At the transition-state theory on HSE06-D3(BJ)//r2SCAN+rVV10 level, the reaction O-H* + MoOCl4 → O-MoOCl3* + HCl at a full inhibitor layer of acetylacetone (enol) (bound by Hacac + OH* → C5H7O2* + H2O; 3.6 per nm²), less one molecule per cell, on amorphous Al2O3 film surface with an areal OH density of 7.2/nm² (surface cell area 1.11 nm², p = 10 Pa) (remark: not checked against measurements; from a constrained structure, not a true saddle; one patch of a glass that a learned potential made; the slab has a lower form; with estimated vibrations) shows a log10 of the backward rate constant (s⁻¹) at 400 °C of 8.7 and a log10 of the reaction probability per surface collision at 400 °C of -0.3.

According to ωB97M-V//r2SCAN+rVV10 with a CCSD(T) cluster correction, the etch step (*Ge)2(*SiH)SiF + HF(g) → (*Ge)2SiF2 + *SiH2 (HF breaking the Si-Si dimer bond; Ge in place of two of the site's Si neighbours) on Si(100)-(2×1):H with one H on each dimer atom (cell area 1.18 nm²) (remark: not checked against measurements) has an adsorption energy E_ads prior to reaction, with negative values for exothermic adsorption of -0.34 eV and a product energy with respect to the separated reactants of -1.57 eV.